r²SCAN+rVV10 predicts that C3H4KN9O3 [P-1] has a shortest K–N distance of 2.75 angstrom. DFT (r2SCAN) gives Al4La5Zn [P4/mmm] an avg. Bader vol. (La) of 25.5 Å3, an avg. Bader vol. (Zn) of 27.1 Å3 and an avg. Bader vol. (Al) of 30.1 Å3. r²SCAN+U gives Rb2U(PO4)2 [P-3] an electric field gradient V_zz at Rb of -4.01 ×10²¹ V/m², a η_Q(Rb) of 0.07, an unsigned quadrupole coupling constant (QCC) of Rb of 12.9 MHz, a highest Rb NQR frequency of 6.47 MHz, an electric field gradient V_zz at P of -2.74 ×10²¹ V/m² and a η_Q(P) of 0.07. DFT (r2SCAN) gives Al3Cu2Hf2NiSc [Amm2] a C11 of 182 GPa, a C12 of 108 GPa, a C13 of 110 GPa, a C22 of 208 GPa, a C23 of 80.3 GPa and a C33 of 214 GPa. r²SCAN+rVV10 gives ZrC5H5Br3 [P-1] an elastic shear modulus of 8.1 GPa, a Young's modulus (Y) of 20.8 GPa, a Poisson coefficient of 0.28, a theoretical density of 3.24 g cm⁻³, a K of 15.1 GPa and a Ranganathan–Ostoja-Starzewski anisotropy index of 1.9. DFT (r2SCAN) gives Sr5LaMg6 [Immm] an abs. cross section per particle volume (small sphere in water, 400–700 nm) of 32 μm²/μm³ and an abs. cross section per particle volume (small sphere in water, 700–1350 nm) of 8.7 μm²/μm³. GW (G0W0@r²SCAN) gives MoO5Zr [C2/c] a calculated minimum direct energy gap of 4.55 eV, a VBM quasiparticle weight Z of 0.75, a QP renormalization factor Z_CBM of 0.79, a calculated SOC-corrected band gap of 4.51 eV and a calculated lowest direct energy gap with spin–orbit effects of 4.55 eV. DFT (r2SCAN) predicts that AsCrTe [P213] has a bulk modulus K of 77 GPa.